- FePt₂Ni(100) [I4̄m2], 7.4 Å thin film: AM05 workfunction 4.78 eV
- RhAuCuZn(110) [F4̄3m], 8.5 Å thin film: hybrid DFT (HSE06) (remark: doubtful) workfunction 4.73 eV